formula  system  method  remark  result
CN/β-Mo2N(001) (mixed Mo/N termination)  -  rev-vdW-DF2  -  net Bader charge on the adsorbate -1.25 e; work function change on adsorption (one adsorbate per 1.08 nm²) 0.30 eV; highest harmonic wavenumber of the adsorbate 1359 cm-1
Ta(NtBu)(NEt2)3 adsorbed on hydroxylated bixbyite Y2O3(111), with 3.1 bridging OH per nm²  not dissociated, surface concentration 0.52E14 cm-2  r²SCAN+rVV10  -  net Bader charge on the adsorbate -0.07 e; vacuum level shift on adsorption -0.15 eV
Ti(NH2)CpCl2 adsorbed on N/Ti-terminated TiN(100)  -  rev-vdW-DF2  -  net Bader charge on the adsorbate -0.69 e; work function change on adsorption (one adsorbate per 1.07 nm²) 0.39 eV; highest harmonic wavenumber of the adsorbate 3473 cm-1
SiHOC(CH3)(CHC(CH3)(O))(ads) on Ir(111)  -  rev-vdW-DF2  -  net Bader charge on the adsorbate 0.60 e; work function change on adsorption (one adsorbate per 1.03 nm²) -0.96 eV; highest harmonic wavenumber of the adsorbate 3052 cm-1
Si0.5Ge0.5(100)-(2×1) with H-capped dimers (one H per dimer atom) and adsorbed GaCl3  not dissociated, surface concentration 0.82E14 cm-2  r²SCAN+rVV10  one random arrangement of the alloy; at best metastable, as a reacted form is lower in r2SCAN+rVV10  net Bader charge on the adsorbate -0.17 e; vacuum level shift on adsorption 0.72 eV
AlClF* on Al-terminated Al3Ti(110)  -  rev-vdW-DF2  -  net Bader charge on the adsorbate -0.71 e; work function change on adsorption (one adsorbate per 1.4 nm²) 0.38 eV; highest harmonic wavenumber of the adsorbate 504 cm-1
SiMe4 adsorbed on α-cristobalite SiO2(101) with 2.4 OSiMe3 and 2.4 OH per nm²  not dissociated, surface concentration 0.61E14 cm-2  r²SCAN+rVV10  distant slab atoms move, so it may depend on the cell's size; one of several forms of this termination  net Bader charge on the adsorbate 0.00 e; vacuum level shift on adsorption 0.08 eV
atomic H adsorbed on Co(0001)  -  rev-vdW-DF2  -  net Bader charge on the adsorbate -0.30 e; work function change on adsorption (one adsorbate per 0.85 nm²) -0.01 eV; highest harmonic wavenumber of the adsorbate 1123 cm-1
Al(CH3)3 adsorbed on Al-terminated RuAl(100) precovered with 1.9 tmm per nm²  1.07 nm² cell, tmm: trimethylenemethane  rev-vdW-DF2  -  net Bader charge on the adsorbate -0.33 e; work function change on adsorption -0.04 eV; highest harmonic wavenumber of the adsorbate 3001 cm-1
MeSO3H adsorbed on β-Si3N4(0001) with 6.0 F and 6.0 NH per nm²  coverage 0.67 per nm², intact  r²SCAN+rVV10  -  net Bader charge on the adsorbate 0.02 e; vacuum level shift on adsorption 0.01 eV
EtSH adsorbed on bare rutile TiO2(110)  not dissociated, surface concentration 0.87E14 cm-2  r²SCAN+rVV10  -  net Bader charge on the adsorbate 0.13 e; vacuum level shift on adsorption -0.84 eV
acetic acid adsorbed on bare Ge(100), with buckled dimers (p(2×2))  not dissociated, surface concentration 0.78E14 cm-2  r²SCAN+rVV10  -  net Bader charge on the adsorbate -0.02 e; vacuum level shift on adsorption -0.81 eV